Crystal; Case; Theory; Result
bare copper(111); "reaction SiH3(nBu) → C4H11Si* + H* (by C-H scission; SiH3(nBu) = butylsilane), 0.88 nm² surface unit cell"; r2SCAN+rVV10; "Bader charge of the reacting Cu atom at the transition state 0.16 e; Bader charge of the reacting C atom at the transition state -0.90 e; Bader charge of the reacting H atom at the transition state -0.14 e"
Cu2O(100) with 5.6 bridging OH per nm² (a model of copper's native oxide); reaction butanal → butanal* (bound by its C and its O), 1.43 nm² cell; r2SCAN+rVV10; "Bader charge of the reacting Cu atom at the transition state 0.55 e; Bader charge of the reacting C atom at the transition state 1.04 e"